First-principles data

1. PdRhRuNb (Pmmm, no. 47): r2SCAN meta-GGA colour parameter L* 85, a* (CIELAB colour) 0.00, b* 1, colour coordinate C* (CIELAB) 1
2. Ga9Ir2Sr (P6/mmm, no. 191): r2SCAN meta-GGA colour parameter L* 81, a* (CIELAB colour) 1, b* 1, colour coordinate C* (CIELAB) 1
3. Pd5Ba2B4 (C2/m, no. 12): r2SCAN meta-GGA colour parameter L* 72, a* (CIELAB colour) 1, b* -3, colour coordinate C* (CIELAB) 3
4. AgIr3Sc4 (P4/mmm, no. 123): r2SCAN meta-GGA colour parameter L* 76, a* (CIELAB colour) 4, b* 19, colour coordinate C* (CIELAB) 19
5. Fe6LiGe4 (R-3m, no. 166): r2SCAN meta-GGA colour parameter L* 77, a* (CIELAB colour) 1, b* 0.00, colour coordinate C* (CIELAB) 1
6. GaZn2Ir4Ti (P4/mmm, no. 123): r2SCAN meta-GGA colour parameter L* 75, a* (CIELAB colour) -1, b* -4, colour coordinate C* (CIELAB) 5
7. PtFe4Nb (F-43m, no. 216): r2SCAN meta-GGA colour parameter L* 81, a* (CIELAB colour) 0.00, b* 2, colour coordinate C* (CIELAB) 2
8. Ga2AuTi2 (P4/mbm, no. 127): r2SCAN meta-GGA colour parameter L* 77, a* (CIELAB colour) -2, b* 2, colour coordinate C* (CIELAB) 3
9. AuCo4Se8 (F-43m, no. 216): r2SCAN meta-GGA colour parameter L* 72, a* (CIELAB colour) -3, b* 0.00, colour coordinate C* (CIELAB) 3
10. Re2Lu5C7 (Cmmm, no. 65): r2SCAN meta-GGA colour parameter L* 70, a* (CIELAB colour) 3, b* -4, colour coordinate C* (CIELAB) 5
11. RhRuY (Imma, no. 74): r2SCAN meta-GGA colour parameter L* 85, a* (CIELAB colour) 0.00, b* 3, colour coordinate C* (CIELAB) 3
12. InPd2La2 (P4/mbm, no. 127): r2SCAN meta-GGA colour parameter L* 74, a* (CIELAB colour) 3, b* 3, colour coordinate C* (CIELAB) 4
13. SnRhPt2 (P4/mmm, no. 123): r2SCAN meta-GGA colour parameter L* 83, a* (CIELAB colour) 1, b* 3, colour coordinate C* (CIELAB) 3
14. Ga8Zn2Ag (C2/m, no. 12): r2SCAN meta-GGA colour parameter L* 90, a* (CIELAB colour) 1, b* -1, colour coordinate C* (CIELAB) 1
15. BiAu3Ca (Cmcm, no. 63): r2SCAN meta-GGA colour parameter L* 82, a* (CIELAB colour) 0.00, b* 3, colour coordinate C* (CIELAB) 3
16. RuSc6As2 (P-62m, no. 189): r2SCAN meta-GGA colour parameter L* 67, a* (CIELAB colour) 7, b* -4, colour coordinate C* (CIELAB) 8